Computed values

Formula, Symmetry, Case, Functional, Result
Nb1 S4 W1, P-3m1, "In substituting for W, 25% In", PBE+D3(BJ), a 3.260 Å; unit-cell parameter c 24.14 Å; mean distance between the dopant and its 6 nearest neighbours 2.580 Å; ΔV/V (per-atom volumes) 2.829 %
C15 yttrium dialuminide, -, "neutral vacant Y site, 24-atom cell", GGA-PBEsol, average outward relaxation of the first-neighbor shell around the defect 0.004 Å; max. displacement of host atoms 0.215 Å
C2 P1 Ta1, P3m1, "free-standing 2D crystal, 2 layers", PBE+D3(BJ), mean density of states in a window of roughly ±0.2 eV centred on E_F 0.263 states/eV per atom
Au3 Cu1 Sn4 (100) surface, C2/m, 16.1 Å film, GGA-PBEsol, specific surface energy 1.02 J/m^2